Simulation summary

monoclinic RbKSe5(010) surface (Cm), 12.6 Å thick film by HSE06 hybrid DFT (remark: doubtful: the cells may differ in a second way, such as a distortion that only some of them made, so their differences needn't come from the stated change) -> electron affinity 3.02 eV
monoclinic LaBrI2(110) surface (P21/m), 11.6 Å thick film by HSE06 hybrid DFT -> electron affinity 3.31 eV
tetragonal AgZnPO4(100) surface (I-4), 10.2 Å thick film by DFT-LDA -> electron affinity 5.31 eV
Cs2LiSb (Cmcm), (010) surface, 13.1 Å film by r2SCAN meta-GGA -> electron affinity 2.28 eV
hexagonal KLiS(11-20) surface (P63/mmc), 6.2 Å thick film by DFT-LDA -> electron affinity 2.43 eV
triclinic K2MnHgCl6(110) surface (P-1), 3.6 Å thick film by GAM (remark: not the ground state) -> electron affinity 3.58 eV
rhombohedral Ga3Al2N3P2(11-20) surface (R3m), 6.8 Å thick film by r²SCAN+SOC -> electron affinity 3.96 eV
CaTiF6, (001) film, about 8 Å thick, with Cl for the outermost F by HSE06 hybrid DFT -> electron affinity 4.36 eV